diamond cubic Si (space group Fd-3m), interstitial C next to interstitial O, charge 0, Cs symmetry, local vibrational mode: the highest of 5 | RPBE at r²SCAN's lattice | harmonic frequency calculated in the 64-atom host supercell with one k-point: 1112 cm^-1
amorphous SiO2 with 4.1 OH per nm², band of the symmetric C-H stretch of CH3 bonded to Si (2 modes per cell) at the reacting site before the step O-H* + O-SiMe2(NMe2)* → (O)2SiMe2* + HNMe2 (earlier: SiMe2(NMe2)2 binds at O-H and loses NMe2 as HNMe2), 1.5 nm² cell | PBEsol (remark: such values missed their lab check in r2SCAN+rVV10; one small patch, and a learned potential made the glass) | intensity-weighted mean harmonic frequency: 2954 cm^-1
hydroxylated monoclinic HfO2(-111) with terminal and bridging OH densities of 2.3 and 2.3 nm⁻² respectively, band of the rock of CH3 bonded to O (6 modes per cell) at the reacting site after the step O-H* + Hf(OMe)4 → O-Hf(OMe)3* + MeOH, cell area 1.3 nm² | PBEsol (remark: such values missed their lab check in r2SCAN+rVV10; the product may have lower forms) | intensity-weighted mean harmonic frequency: 1148 cm^-1
β-Si3N4(0001) with 6.0 NH2/nm² and 6.0 NH/nm², band of the bend of NH bonded to two Si (the 3rd highest in wavenumber of 4 such; one mode per cell) at the reacting site after the step N-H* + Si(nPr)Cl3 → N-Si(nPr)Cl2* + HCl, cell area 1.5 nm² | PBEsol (remark: such values missed their lab check in r2SCAN+rVV10; the product may have lower forms) | harmonic normal-mode frequency: 1138 cm^-1
hydroxylated α-Al2O3(0001), with 15.3 bridging OH per nm², band of the O-H stretch of OH bonded to two Al (the lower in wavenumber of 2 such; one mode per cell) at the reacting site before the step O-H* + SiCl4 → O-SiCl3* + HCl, 1.4 nm² cell | r²SCAN+rVV10 (remark: such values missed their lab check in r2SCAN+rVV10) | harmonic normal-mode frequency: 3806 cm^-1 | 0→1 transition wavenumber (Morse oscillator estimate): 3619 cm^-1 | ω_harm (D in place of H): 2769 cm^-1